Computed values

[r2SCAN+rVV10] C16H16N2 (P2_1/c): EFG tensor eigenvalue Vzz for N = -10.1 ×10²¹ V/m², asymmetry parameter η of the N EFG tensor = 0.11, abs(CQ) for N = 4.98 MHz, highest zero-field quadrupole resonance frequency of the N nuclei = 3.87 MHz